Relaxed structures from a DFT study of an ordered alloy with N on 1 of 16 Si sites in Si (Fd-3m); neutral Si15N cell of symmetry R3m, in tension along [111]

They can include metastable forms, forms that only their symmetry keeps from distorting, and reference structures, such as a clean host or a free molecule. Many lattices were held, and may come from another functional.

The crystal with its guest (Si15N), relaxed in r2SCAN with its tensile strain held at 1% and its other strains free:
{"group": "R3m", "cell": {"a": 7.456, "c": 19.169}, "sites": [["N", "3a", 0, 0, 0.0199], ["Si", "3a", 0, 0, 0.3766], ["Si", "3a", 0, 0, 0.4999], ["Si", "3a", 0, 0, 0.8496], ["Si", "9b", 0.1675, 0.335, 0.2124], ["Si", "9b", 0.1676, 0.3352, 0.3354], ["Si", "9b", 0.1735, 0.347, 0.83], ["Si", "9b", 0.1911, 0.3821, 0.7069]]}

The crystal with its guest (Si15N), relaxed in r2SCAN with its tensile strain held at 2.5% and its other strains free:
{"group": "R3m", "cell": {"a": 7.44, "c": 19.454}, "sites": [["N", "3a", 0, 0, 0.979], ["Si", "3a", 0, 0, 0.1523], ["Si", "3a", 0, 0, 0.5002], ["Si", "3a", 0, 0, 0.6228], ["Si", "9b", 0.0013, 0.5007, 0.9982], ["Si", "9b", 0.0016, 0.5008, 0.1206], ["Si", "9b", 0.0145, 0.5072, 0.5038], ["Si", "9b", 0.0489, 0.5244, 0.6259]]}

The crystal with its guest (Si15N), relaxed in r2SCAN with its tensile strain held at 5% and its other strains free:
{"group": "R3m", "cell": {"a": 7.417, "c": 19.928}, "sites": [["N", "3a", 0, 0, 0.9772], ["Si", "3a", 0, 0, 0.155], ["Si", "3a", 0, 0, 0.5002], ["Si", "3a", 0, 0, 0.622], ["Si", "9b", 0.0006, 0.5003, 0.9986], ["Si", "9b", 0.0014, 0.5007, 0.1203], ["Si", "9b", 0.0157, 0.5078, 0.5044], ["Si", "9b", 0.049, 0.5245, 0.6251]]}

The crystal with its guest (Si15N), relaxed in r2SCAN with its tensile strain held at 7.5% and its other strains free:
{"group": "R3m", "cell": {"a": 7.397, "c": 20.402}, "sites": [["N", "3a", 0, 0, 0.9761], ["Si", "3a", 0, 0, 0.1562], ["Si", "3a", 0, 0, 0.5001], ["Si", "3a", 0, 0, 0.6213], ["Si", "9b", 0.0009, 0.5004, 0.1202], ["Si", "9b", 0.0164, 0.5082, 0.505], ["Si", "9b", 0.0488, 0.5244, 0.6245], ["Si", "9b", 0.1668, 0.3337, 0.3323]]}

The crystal with its guest (Si15N), relaxed in r2SCAN with its tensile strain held at 10% and its other strains free:
{"group": "R3m", "cell": {"a": 7.381, "c": 20.877}, "sites": [["N", "3a", 0, 0, 0.0252], ["Si", "3a", 0, 0, 0.3791], ["Si", "3a", 0, 0, 0.5001], ["Si", "3a", 0, 0, 0.8424], ["Si", "9b", 0.0012, 0.5006, 0.001], ["Si", "9b", 0.1669, 0.3338, 0.2131], ["Si", "9b", 0.1753, 0.3507, 0.8278], ["Si", "9b", 0.1911, 0.3822, 0.7093]]}

The crystal with its guest (Si15N), relaxed in r2SCAN with its tensile strain held at 12.5% and its other strains free:
{"group": "R3m", "cell": {"a": 7.368, "c": 21.351}, "sites": [["N", "3a", 0, 0, 0.0265], ["Si", "3a", 0, 0, 0.3794], ["Si", "3a", 0, 0, 0.5003], ["Si", "3a", 0, 0, 0.8412], ["Si", "9b", 0.0019, 0.501, 0.0011], ["Si", "9b", 0.1668, 0.3335, 0.2128], ["Si", "9b", 0.1757, 0.3513, 0.8273], ["Si", "9b", 0.191, 0.382, 0.7097]]}

The crystal with its guest (Si15N), relaxed in r2SCAN with its tensile strain held at 15% and its other strains free:
{"group": "R3m", "cell": {"a": 7.359, "c": 21.826}, "sites": [["N", "3a", 0, 0, 0.0276], ["Si", "3a", 0, 0, 0.3794], ["Si", "3a", 0, 0, 0.5005], ["Si", "3a", 0, 0, 0.8404], ["Si", "9b", 0.0002, 0.5001, 0.8789], ["Si", "9b", 0.0025, 0.5013, 0.0015], ["Si", "9b", 0.1759, 0.3518, 0.8269], ["Si", "9b", 0.1909, 0.3818, 0.7101]]}

The crystal with its guest (Si15N), relaxed in r2SCAN with its tensile strain held at 20% and its other strains free:
{"group": "R3m", "cell": {"a": 7.333, "c": 22.775}, "sites": [["N", "3a", 0, 0, 0.9693], ["Si", "3a", 0, 0, 0.1633], ["Si", "3a", 0, 0, 0.4996], ["Si", "3a", 0, 0, 0.619], ["Si", "9b", 0.02, 0.51, 0.508], ["Si", "9b", 0.0471, 0.5235, 0.6218], ["Si", "9b", 0.1673, 0.3346, 0.4571], ["Si", "9b", 0.1685, 0.337, 0.3293]]}

The crystal with its guest (Si15N), relaxed in r2SCAN with its tensile strain held at 17.5% and its other strains free:
{"group": "R3m", "cell": {"a": 7.348, "c": 22.3}, "sites": [["N", "3a", 0, 0, 0.029], ["Si", "3a", 0, 0, 0.38], ["Si", "3a", 0, 0, 0.5007], ["Si", "3a", 0, 0, 0.8387], ["Si", "9b", 0.0009, 0.5004, 0.8777], ["Si", "9b", 0.003, 0.5015, 0.0024], ["Si", "9b", 0.1762, 0.3524, 0.8263], ["Si", "9b", 0.1906, 0.3813, 0.7108]]}

The crystal with its guest (Si15N), relaxed in PBEsol with its tensile strain held at 1% and its other strains free:
{"group": "R3m", "cell": {"a": 7.446, "c": 19.065}, "sites": [["N", "3a", 0, 0, 0.0169], ["Si", "3a", 0, 0, 0.3766], ["Si", "3a", 0, 0, 0.4998], ["Si", "3a", 0, 0, 0.8535], ["Si", "9b", 0.1672, 0.3343, 0.2128], ["Si", "9b", 0.1687, 0.3374, 0.3359], ["Si", "9b", 0.1733, 0.3466, 0.8295], ["Si", "9b", 0.1916, 0.3832, 0.7062]]}

The crystal with its guest (Si15N), relaxed in PBEsol with its tensile strain held at 2.5% and its other strains free:
{"group": "R3m", "cell": {"a": 7.43, "c": 19.348}, "sites": [["N", "3a", 0, 0, 0.9816], ["Si", "3a", 0, 0, 0.1505], ["Si", "3a", 0, 0, 0.5003], ["Si", "3a", 0, 0, 0.6228], ["Si", "9b", 0.0013, 0.5007, 0.12], ["Si", "9b", 0.0037, 0.5019, 0.9976], ["Si", "9b", 0.0151, 0.5075, 0.5042], ["Si", "9b", 0.0503, 0.5252, 0.6265]]}

The crystal with its guest (Si15N), relaxed in PBEsol with its tensile strain held at 5% and its other strains free:
{"group": "R3m", "cell": {"a": 7.403, "c": 19.82}, "sites": [["N", "3a", 0, 0, 0.9797], ["Si", "3a", 0, 0, 0.1549], ["Si", "3a", 0, 0, 0.5003], ["Si", "3a", 0, 0, 0.6217], ["Si", "9b", 0.0013, 0.5006, 0.1195], ["Si", "9b", 0.0029, 0.5014, 0.998], ["Si", "9b", 0.017, 0.5085, 0.5048], ["Si", "9b", 0.0506, 0.5253, 0.6256]]}

The crystal with its guest (Si15N), relaxed in PBEsol with its tensile strain held at 7.5% and its other strains free:
{"group": "R3m", "cell": {"a": 7.379, "c": 20.291}, "sites": [["N", "3a", 0, 0, 0.9783], ["Si", "3a", 0, 0, 0.1577], ["Si", "3a", 0, 0, 0.5002], ["Si", "3a", 0, 0, 0.6208], ["Si", "9b", 0.0009, 0.5004, 0.1192], ["Si", "9b", 0.0018, 0.5009, 0.9983], ["Si", "9b", 0.0186, 0.5093, 0.5054], ["Si", "9b", 0.0505, 0.5252, 0.6248]]}

The crystal with its guest (Si15N), relaxed in PBEsol with its tensile strain held at 10% and its other strains free:
{"group": "R3m", "cell": {"a": 7.357, "c": 20.763}, "sites": [["N", "3a", 0, 0, 0.0229], ["Si", "3a", 0, 0, 0.38], ["Si", "3a", 0, 0, 0.5001], ["Si", "3a", 0, 0, 0.8406], ["Si", "9b", 0.1669, 0.3338, 0.2142], ["Si", "9b", 0.167, 0.334, 0.3349], ["Si", "9b", 0.1765, 0.353, 0.8273], ["Si", "9b", 0.1917, 0.3835, 0.7091]]}

The crystal with its guest (Si15N), relaxed in PBEsol with its tensile strain held at 12.5% and its other strains free:
{"group": "R3m", "cell": {"a": 7.338, "c": 21.235}, "sites": [["N", "3a", 0, 0, 0.9757], ["Si", "3a", 0, 0, 0.1615], ["Si", "3a", 0, 0, 0.4998], ["Si", "3a", 0, 0, 0.6196], ["Si", "9b", 0, 0.5, 0.1191], ["Si", "9b", 0.021, 0.5105, 0.5065], ["Si", "9b", 0.05, 0.525, 0.6237], ["Si", "9b", 0.1667, 0.3334, 0.3318]]}

The crystal with its guest (Si15N), relaxed in PBEsol with its tensile strain held at 15% and its other strains free:
{"group": "R3m", "cell": {"a": 7.319, "c": 21.707}, "sites": [["N", "3a", 0, 0, 0.975], ["Si", "3a", 0, 0, 0.163], ["Si", "3a", 0, 0, 0.4992], ["Si", "3a", 0, 0, 0.6187], ["Si", "9b", 0.0222, 0.5111, 0.5071], ["Si", "9b", 0.0496, 0.5248, 0.6233], ["Si", "9b", 0.167, 0.3341, 0.4526], ["Si", "9b", 0.1671, 0.3343, 0.3317]]}

The crystal with its guest (Si15N), relaxed in PBEsol with its tensile strain held at 17.5% and its other strains free:
{"group": "R3m", "cell": {"a": 7.294, "c": 22.179}, "sites": [["N", "3a", 0, 0, 0.0264], ["Si", "3a", 0, 0, 0.3824], ["Si", "3a", 0, 0, 0.5014], ["Si", "3a", 0, 0, 0.835], ["Si", "9b", 0.0018, 0.5009, 0.8803], ["Si", "9b", 0.0023, 0.5011, 0.0021], ["Si", "9b", 0.1786, 0.3572, 0.8254], ["Si", "9b", 0.1909, 0.3819, 0.7105]]}

The crystal with its guest (Si15N), relaxed in PBEsol with its tensile strain held at 20% and its other strains free:
{"group": "R3m", "cell": {"a": 7.266, "c": 22.651}, "sites": [["N", "3a", 0, 0, 0.9721], ["Si", "3a", 0, 0, 0.1685], ["Si", "3a", 0, 0, 0.4984], ["Si", "3a", 0, 0, 0.6161], ["Si", "9b", 0.0261, 0.513, 0.509], ["Si", "9b", 0.0475, 0.5238, 0.6223], ["Si", "9b", 0.1682, 0.3364, 0.4537], ["Si", "9b", 0.1687, 0.3374, 0.33]]}

The crystal with its guest (Si15N), relaxed in PBEsol with its tensile strain held at 22.5% and its other strains free:
{"group": "R3m", "cell": {"a": 7.232, "c": 23.123}, "sites": [["N", "3a", 0, 0, 0.9708], ["Si", "3a", 0, 0, 0.1708], ["Si", "3a", 0, 0, 0.4983], ["Si", "3a", 0, 0, 0.6119], ["Si", "9b", 0.0279, 0.514, 0.5111], ["Si", "9b", 0.0463, 0.5231, 0.6218], ["Si", "9b", 0.1697, 0.3393, 0.4553], ["Si", "9b", 0.1707, 0.3415, 0.3278]]}

The crystal with its guest (Si15N), relaxed in PBEsol with its tensile strain held at 18.7% and its other strains free:
{"group": "R3m", "cell": {"a": 7.282, "c": 22.406}, "sites": [["N", "3a", 0, 0, 0.0273], ["Si", "3a", 0, 0, 0.3832], ["Si", "3a", 0, 0, 0.5011], ["Si", "3a", 0, 0, 0.8322], ["Si", "9b", 0.0022, 0.5011, 0.8799], ["Si", "9b", 0.0031, 0.5016, 0.003], ["Si", "9b", 0.1793, 0.3587, 0.8249], ["Si", "9b", 0.1908, 0.3817, 0.7109]]}

The crystal with its guest (Si15N), relaxed in RPBE with its tensile strain held at 1% and its other strains free:
{"group": "R3m", "cell": {"a": 7.536, "c": 19.389}, "sites": [["N", "3a", 0, 0, 0.0196], ["Si", "3a", 0, 0, 0.3766], ["Si", "3a", 0, 0, 0.4998], ["Si", "3a", 0, 0, 0.8475], ["Si", "9b", 0.1677, 0.3354, 0.2126], ["Si", "9b", 0.1679, 0.3357, 0.3357], ["Si", "9b", 0.1739, 0.3479, 0.83], ["Si", "9b", 0.1911, 0.3822, 0.7072]]}

The crystal with its guest (Si15N), relaxed in RPBE with its tensile strain held at 2.5% and its other strains free:
{"group": "R3m", "cell": {"a": 7.522, "c": 19.677}, "sites": [["N", "3a", 0, 0, 0.9791], ["Si", "3a", 0, 0, 0.1551], ["Si", "3a", 0, 0, 0.5003], ["Si", "3a", 0, 0, 0.6229], ["Si", "9b", 0.002, 0.501, 0.9978], ["Si", "9b", 0.0022, 0.5011, 0.1203], ["Si", "9b", 0.0156, 0.5078, 0.5037], ["Si", "9b", 0.0492, 0.5246, 0.6256]]}

The crystal with its guest (Si15N), relaxed in RPBE with its tensile strain held at 5% and its other strains free:
{"group": "R3m", "cell": {"a": 7.499, "c": 20.157}, "sites": [["N", "3a", 0, 0, 0.0224], ["Si", "3a", 0, 0, 0.3779], ["Si", "3a", 0, 0, 0.4997], ["Si", "3a", 0, 0, 0.8424], ["Si", "9b", 0.1672, 0.3344, 0.3351], ["Si", "9b", 0.1677, 0.3353, 0.2133], ["Si", "9b", 0.175, 0.35, 0.829], ["Si", "9b", 0.1913, 0.3826, 0.7085]]}

The crystal with its guest (Si15N), relaxed in RPBE with its tensile strain held at 7.5% and its other strains free:
{"group": "R3m", "cell": {"a": 7.48, "c": 20.637}, "sites": [["N", "3a", 0, 0, 0.9762], ["Si", "3a", 0, 0, 0.1595], ["Si", "3a", 0, 0, 0.5002], ["Si", "3a", 0, 0, 0.6216], ["Si", "9b", 0.0004, 0.5002, 0.9985], ["Si", "9b", 0.0017, 0.5008, 0.12], ["Si", "9b", 0.0176, 0.5088, 0.5049], ["Si", "9b", 0.0492, 0.5246, 0.6242]]}

The crystal with its guest (Si15N), relaxed in RPBE with its tensile strain held at 10% and its other strains free:
{"group": "R3m", "cell": {"a": 7.466, "c": 21.117}, "sites": [["N", "3a", 0, 0, 0.9747], ["Si", "3a", 0, 0, 0.1615], ["Si", "3a", 0, 0, 0.5001], ["Si", "3a", 0, 0, 0.6212], ["Si", "9b", 0.0015, 0.5008, 0.1201], ["Si", "9b", 0.0185, 0.5093, 0.5053], ["Si", "9b", 0.0492, 0.5246, 0.6236], ["Si", "9b", 0.1668, 0.3336, 0.3318]]}

The crystal with its guest (Si15N), relaxed in RPBE with its tensile strain held at 12.5% and its other strains free:
{"group": "R3m", "cell": {"a": 7.455, "c": 21.597}, "sites": [["N", "3a", 0, 0, 0.0264], ["Si", "3a", 0, 0, 0.379], ["Si", "3a", 0, 0, 0.5001], ["Si", "3a", 0, 0, 0.8381], ["Si", "9b", 0.0009, 0.5005, 0.0016], ["Si", "9b", 0.1671, 0.3342, 0.2128], ["Si", "9b", 0.1761, 0.3522, 0.8275], ["Si", "9b", 0.1911, 0.3822, 0.7102]]}

The crystal with its guest (Si15N), relaxed in RPBE with its tensile strain held at 15% and its other strains free:
{"group": "R3m", "cell": {"a": 7.446, "c": 22.077}, "sites": [["N", "3a", 0, 0, 0.9722], ["Si", "3a", 0, 0, 0.1627], ["Si", "3a", 0, 0, 0.4997], ["Si", "3a", 0, 0, 0.6208], ["Si", "9b", 0.0005, 0.5003, 0.1213], ["Si", "9b", 0.0193, 0.5097, 0.5063], ["Si", "9b", 0.0486, 0.5243, 0.6226], ["Si", "9b", 0.1675, 0.3349, 0.3313]]}

The crystal with its guest (Si15N), relaxed in RPBE with its tensile strain held at 20% and its other strains free:
{"group": "R3m", "cell": {"a": 7.428, "c": 23.036}, "sites": [["N", "3a", 0, 0, 0.0316], ["Si", "3a", 0, 0, 0.3812], ["Si", "3a", 0, 0, 0.499], ["Si", "3a", 0, 0, 0.8343], ["Si", "9b", 0.003, 0.5015, 0.0052], ["Si", "9b", 0.1667, 0.3335, 0.2084], ["Si", "9b", 0.1769, 0.3537, 0.8252], ["Si", "9b", 0.1903, 0.3806, 0.7125]]}

The crystal with its guest (Si15N), relaxed in RPBE with its tensile strain held at 18.75% and its other strains free:
{"group": "R3m", "cell": {"a": 7.429, "c": 22.796}, "sites": [["N", "3a", 0, 0, 0.9695], ["Si", "3a", 0, 0, 0.1648], ["Si", "3a", 0, 0, 0.5002], ["Si", "3a", 0, 0, 0.62], ["Si", "9b", 0.0002, 0.5001, 0.1234], ["Si", "9b", 0.0204, 0.5102, 0.5074], ["Si", "9b", 0.0475, 0.5237, 0.6215], ["Si", "9b", 0.1679, 0.3358, 0.3296]]}

The crystal with its guest (Si15N), relaxed in RPBE with its tensile strain held at 17.5% and its other strains free:
{"group": "R3m", "cell": {"a": 7.434, "c": 22.556}, "sites": [["N", "3a", 0, 0, 0.9705], ["Si", "3a", 0, 0, 0.165], ["Si", "3a", 0, 0, 0.5001], ["Si", "3a", 0, 0, 0.6201], ["Si", "9b", 0.0005, 0.5002, 0.1226], ["Si", "9b", 0.0205, 0.5102, 0.507], ["Si", "9b", 0.048, 0.524, 0.6218], ["Si", "9b", 0.1677, 0.3355, 0.3301]]}
